When nitrogen replacing sulfur (NS) (site 2 of 2) in Cd8S2Se5Te (space group Cm, no. 8) (1 in 4) is calculated with HSE06 hybrid DFT, the calculated widest gap near the Fermi level is 1.143 eV and the calculated gap between filled and empty levels is 0.000 eV.

When a neutral Y-on-Mo antisite in Y3MoC3 (space group Cmcm) (28-atom cell) is calculated with HSE12s, the density of states within about 0.4 eV of the Fermi level is 0.287 states/eV per atom.

When beta-silicon nitride is calculated with HSE06 hybrid DFT, the calculated widest gap near the Fermi level is 5.785 eV and the calculated gap between filled and empty levels is 5.785 eV. As measured, Si3N4 (amorphous) has a band gap of 5.0 eV (298 K).

When the (100) surface of Mg2CdZnO4 (space group I-42m) (11.8 Å film) is calculated with optB86b-vdW (remark: doubtful: it includes the strain energy of another functional's geometry), the surface energy is 2.51 J/m2.

When the (010) surface of Ca2FeReO6 (space group P21/c) (11.1 Å film) is calculated with DFT-LDA (remark: doubtful: it includes the strain energy of another functional's geometry), the surface energy is 1.57 J/m2.

When neutral antisite platinum on the magnesium sublattice (PtMg) in Mg2Pt3Si (space group R-3m, no. 166) (24-atom cell, from the pure elements) is calculated with rSCAN (remark: doubtful: it includes the strain energy of another functional's geometry), the formation energy is 1.37 eV.

We ran DFT (PBEsol) on Zn2VO4 (100) (space group C2/m, no. 12) (10.2 Å film) and found that its net magnetic moment is 0.14 μB/atom.

We ran DFT (PBEsol) on Ag2TlAsS4 (010) (space group I222, no. 23) (13.6 Å film) (remark: doubtful: the cells may differ in a second way, such as a distortion that only some of them made, so their differences needn't come from the stated change) and found that its ionization energy is 5.24 eV.

When MgHgS2 (space group Cm) is calculated with DFT (PBEsol), the transverse speed of sound in a polycrystal is 1.975 km/s and the elastic Debye temperature is 236.6 K.

We ran HSEsol on Sc3Ru2Pt (space group P4/mmm, no. 123) and found that its calculated band gap is 0.00 eV.

We ran r2SCAN meta-GGA on a neutral tin interstitial (Sn_i) in ordered Sn0.25Si0.75 (space group P-4m2, no. 115) (32-atom cell, Si-rich) and found that its formation energy is 3.56 eV.

We ran DFT (PBEsol) on NbW2Mo4 (space group Fmmm, no. 69) and found that its density of states within about 0.2 eV of the Fermi level is 0.476 states/eV per atom, its shear modulus (Hill average) is 122.8 GPa, its Young's modulus (Hill average) is 320.9 GPa, its Poisson's ratio (Hill average) is 0.307, its longitudinal speed of sound in a polycrystal is 5.875 km/s and its transverse speed of sound in a polycrystal is 3.102 km/s.

When Ba7SrPd2Au6 (space group Fmm2, no. 42) is calculated with r2SCAN meta-GGA, the mean distance from Ba to its 7 nearest neighbours is 3.397 Å.

We ran r2SCAN+SOC on antimony replacing lead (SbPb) (6-fold site) in shandite-type Pd3Pb2Se2 (1 in 8) and found that its density of states within about 0.4 eV of the Fermi level is 0.349 states/eV per atom.

When a neutral niobium monovacancy (VNb) (site 1 of 4) in TiNb15 (space group Pm-3m, no. 221) (32-atom cell, Ti-rich) is calculated with r2SCAN+SOC, the formation energy is 2.55 eV.

We ran AM05 on indium replacing mercury (InHg) (9-fold site) in Ca5Hg3 (space group Fmmm, no. 69) (1 in 12) (remark: doubtful: it includes the strain energy of another functional's geometry) and found that its substitution energy is 0.27 eV.

We ran HISS+SOC on Mg2ZrO4 (010) (space group C2/m, no. 12) (6.6 Å film) and found that its calculated smallest direct gap is 5.205 eV.

We ran optB86b-vdW on phosphorus replacing silicon (PSi) (site 2 of 2) in ZrNb2Si2C5 (space group P3m1, no. 156) (1 in 8) and found that its density of states within about 0.4 eV of the Fermi level is 0.318 states/eV per atom.

When FePd3 (100) (space group I4/mmm, no. 139) (5.8 Å film) is calculated with BLYP (remark: doubtful: it includes the strain energy of another functional's geometry), the surface energy is 1.17 J/m2.

We ran DFT (PBEsol) on Nb2Ni (100) (space group I4/mcm, no. 140) (12.3 Å film) and found that its work function is 3.77 eV.

When KGeNO (100) (space group Pca2_1, no. 29) (8.6 Å film) is calculated with HSE06 hybrid DFT, the surface energy is 0.87 J/m2.

We ran r2SCAN meta-GGA on the (11-20) surface of TaMo2CN2 (space group P-6m2) (8.7 Å film) and found that its mean distance to the nearest neighbour is 2.122 Å, its distance between the film's outermost nuclei is 7.165 Å and its shortest distance between two atoms is 2.036 Å.

We ran DFT (PBEsol) on a neutral iron monovacancy (VFe) in BaFeCoP2 (space group I-4m2, no. 119) (25-atom cell) and found that its density of states within about 0.4 eV of the Fermi level is 0.569 states/eV per atom.

When Rh2Co5RuNi4 (space group Cm, no. 8) is calculated with HSE06 hybrid DFT, the density of states within about 0.4 eV of the Fermi level is 0.378 states/eV per atom, the spin polarisation near the Fermi level is -35.42 % and the largest spin moment on one atom is 2.275 μB.